Computed values

## Cl6CoKRu (C2)
HSE06 hybrid DFT results
calculated minimum vertical gap between the valence and conduction bands: 2.10 eV

## O4PdZn2 (Imma)
GW (G0W0@HSE06) results
calculated minimum vertical gap between the valence and conduction bands: 2.70 eV
quasiparticle weight at the valence band maximum: 0.77
Z_CBM: 0.80
calculated Eg^SOC: 2.25 eV
calculated minimum direct band gap with spin-orbit coupling: 2.71 eV

## USe2I2 (P-1)
HSE06 hybrid DFT results
calculated minimum vertical gap between the valence and conduction bands: 2.23 eV

## B2CrO6Pu (R-3)
HSE06 hybrid DFT results
calculated minimum vertical gap between the valence and conduction bands: 3.18 eV

## Ca2NaO6Pu (P21/c)
HSE06 hybrid DFT results
calculated minimum vertical gap between the valence and conduction bands: 3.40 eV

## alpha-BeCl2 (Ibam)
HSE06 hybrid DFT results
calculated minimum vertical gap between the valence and conduction bands: 8.05 eV
calculated Eg^SOC: 7.85 eV

## C10H13NO (P1)
HSE06 hybrid DFT results
calculated minimum vertical gap between the valence and conduction bands: 5.23 eV
calculated Eg^SOC: 5.17 eV

## ErK2PuTe4 (P2/m)
HSE06 hybrid DFT results
remark: 4f levels left out
calculated minimum vertical gap between the valence and conduction bands: 1.93 eV

## C6H11N2O4P (C2221)
HSE06 hybrid DFT results
calculated minimum vertical gap between the valence and conduction bands: 6.33 eV
calculated Eg^SOC: 6.26 eV

## C10H17BN4O5 (P21)
HSE06 hybrid DFT results
calculated minimum vertical gap between the valence and conduction bands: 4.69 eV
calculated Eg^SOC: 4.69 eV

## TlAgHgS2 (C2/m)
r²SCAN+rVV10 results
calculated minimum vertical gap between the valence and conduction bands: 0.76 eV
calculated Eg^SOC: 0.51 eV

## B14FeMg (Imma)
r2SCAN meta-GGA results
calculated minimum vertical gap between the valence and conduction bands: 0.42 eV

## AlCs2N5O15 (P3121)
HSE06 hybrid DFT results
calculated minimum vertical gap between the valence and conduction bands: 5.09 eV
calculated Eg^SOC: 5.06 eV

## C9H12O8Zn (P-1)
HSE06 hybrid DFT results
calculated minimum vertical gap between the valence and conduction bands: 3.64 eV
calculated Eg^SOC: 3.61 eV

## AsBaCa2Sb (P4mm)
HSE06 hybrid DFT results
calculated minimum vertical gap between the valence and conduction bands: 2.39 eV
calculated Eg^SOC: 2.13 eV
calculated minimum direct band gap with spin-orbit coupling: 2.22 eV

## DyO6Rb3Tm2 (C2/m)
r2SCAN meta-GGA results
remark: 4f levels left out
calculated minimum vertical gap between the valence and conduction bands: 4.23 eV

## AcO8Pu2U (Pmmm)
HSE06 hybrid DFT results
calculated minimum vertical gap between the valence and conduction bands: 1.45 eV

## CrGeRbSe3 (P21/m)
HSE06 hybrid DFT results
calculated minimum vertical gap between the valence and conduction bands: 1.37 eV

## O7Si2TbY (C2)
r2SCAN meta-GGA results
remark: 4f levels left out
calculated minimum vertical gap between the valence and conduction bands: 5.40 eV

## RhSbS (Pca21)
HSE06 hybrid DFT results
calculated minimum vertical gap between the valence and conduction bands: 1.82 eV
calculated Eg^SOC: 1.47 eV
calculated minimum direct band gap with spin-orbit coupling: 1.74 eV

## AgNp4O12 (P-1)
HSE06 hybrid DFT results
calculated minimum vertical gap between the valence and conduction bands: 2.55 eV

## Br6PuRb (C2/m)
HSE06 hybrid DFT results
calculated minimum vertical gap between the valence and conduction bands: 1.12 eV

## Dy4Bi2S9 (Pnma)
HSE06 hybrid DFT results
remark: 4f levels left out
calculated minimum vertical gap between the valence and conduction bands: 1.73 eV
calculated Eg^SOC: 1.67 eV
calculated minimum direct band gap with spin-orbit coupling: 1.70 eV

## Ca7CrN6 (Pbcn)
r2SCAN meta-GGA results
calculated minimum vertical gap between the valence and conduction bands: 0.72 eV

## C16H21BrO (P21)
r²SCAN+rVV10 results
calculated minimum vertical gap between the valence and conduction bands: 3.82 eV

## α-tin difluoride
HSE06 hybrid DFT results
calculated minimum vertical gap between the valence and conduction bands: 3.94 eV
calculated Eg^SOC: 3.92 eV
calculated minimum direct band gap with spin-orbit coupling: 3.92 eV

## ZrS3 (P21/m)
GW (G0W0@r²SCAN) results
calculated minimum vertical gap between the valence and conduction bands: 2.34 eV
quasiparticle weight at the valence band maximum: 0.77
Z_CBM: 0.78
calculated Eg^SOC: 2.26 eV
calculated minimum direct band gap with spin-orbit coupling: 2.33 eV
lab value: smallest direct gap = 2.57 eV (ZrSe3 type, single crystal, E perpendicular to b, optical absorption), optical gap = 2.17 eV (monoclinic, single crystal, optical transmission)

## O10Si3SrY2 (P21/m)
HSE06 hybrid DFT results
calculated minimum vertical gap between the valence and conduction bands: 6.57 eV
calculated Eg^SOC: 6.45 eV

## Ag2NpSe4Tl2 (C2/m)
HSE06 hybrid DFT results
calculated minimum vertical gap between the valence and conduction bands: 1.60 eV

## C21H28N2O6 (P1)
HSE06 hybrid DFT results
calculated minimum vertical gap between the valence and conduction bands: 3.51 eV
calculated Eg^SOC: 3.44 eV

## C9H12ClN3O3Zn (P-1)
HSE06 hybrid DFT results
calculated minimum vertical gap between the valence and conduction bands: 3.20 eV
calculated Eg^SOC: 3.20 eV

## Mg4SSe3 (Pm-3m)
GW (G0W0@r²SCAN) results
calculated minimum vertical gap between the valence and conduction bands: 3.73 eV
quasiparticle weight at the valence band maximum: 0.79
Z_CBM: 0.82
calculated Eg^SOC: 3.62 eV
calculated minimum direct band gap with spin-orbit coupling: 3.62 eV